Compound	Case	Method	Remark	C_Q(¹¹⁵In) [MHz]	Quadrupolar asymmetry parameter ηQ
low-density amorphous InGaZnO4 (5.53 g/cm³)	In atom (with a share of the trapped electrons; neighbours O at 2.18, 2.28 and 2.42 Å; nearest metal Ga at 3.05 Å; 3.42 Å from the defect) at interstitial H (charge -1; as a hydroxyl; nearest metals Zn at 2.4 Å, Zn at 2.5 Å, Zn at 2.6 Å, In at 3.3 Å and Ga at 3.4 Å)	LAK on r2SCAN geometries	such values missed their lab check, which had only other elements; a learned potential made the glass; it may ionize in a larger cell; metals trap two of the electrons, and in HSE06 such forms are almost never as stable as charge +1; includes a lasting rearrangement of the glass	-230	0.51